Calculated properties

amorphous Ta45Hf28Sc21La6 oxide
functional: DFT (r2SCAN)
remark: a learned potential made the glass
static dielectric constant: 19.7

hafnium lutetium oxynitride glass (Lu/(Hf+Lu) = 0.28, N/(N+O) = 0.15)
functional: DFT (r2SCAN)
remark: a learned potential made the glass
static dielectric constant: 20.1

aluminum strontium oxynitride glass (Sr/(Al+Sr) = 0.12, N/(N+O) = 0.41)
functional: DFT (r2SCAN)
remark: a learned potential made the glass
static dielectric constant: 10.1

silicon-nitrogen-hydrogen glass (48 at.% Si, 10 at.% N and 42 at.% H, mass density 2.176 g cm⁻³)
functional: DFT (r2SCAN)
remark: a learned potential made the glass
static dielectric constant: 10.1

amorphous In2O3-Ga2O3-GeO2 (38.9 mol% Ga2O3 and 14.8 mol% GeO2, balance In2O3)
functional: DFT (r2SCAN)
remark: a learned potential made the glass
static dielectric constant: 14.2

Zr<sub>0.39</sub>Hf<sub>0.35</sub>Ti<sub>0.17</sub>La<sub>0.09</sub>O<sub>1.96</sub> glass
functional: DFT (r2SCAN)
remark: a learned potential made the glass
static dielectric constant: 22.5

Si<sub>0.38</sub>Ge<sub>0.31</sub>Se<sub>0.31</sub> glass
functional: DFT (r2SCAN)
remark: a learned potential made the glass
static dielectric constant: 14.7

amorphous Al46Ta29Si18Hf7 oxide
functional: DFT (r2SCAN)
remark: a learned potential made the glass
static dielectric constant: 9.38

Hf<sub>0.71</sub>Al<sub>0.19</sub>Sr<sub>0.1</sub>O<sub>1.81</sub> glass
functional: DFT (r2SCAN)
remark: a learned potential made the glass
static dielectric constant: 16.7

Sn<sub>0.44</sub>In<sub>0.37</sub>Zr<sub>0.19</sub>O<sub>1.81</sub> glass
functional: DFT (r2SCAN)
remark: a learned potential made the glass
static dielectric constant: 17.4

Y<sub>0.59</sub>Hf<sub>0.25</sub>Zr<sub>0.16</sub>O<sub>1.7</sub> glass
functional: DFT (r2SCAN)
remark: a learned potential made the glass
static dielectric constant: 19.1

amorphous Hf45Y30Al25 oxide
functional: DFT (r2SCAN)
remark: a learned potential made the glass
static dielectric constant: 18.3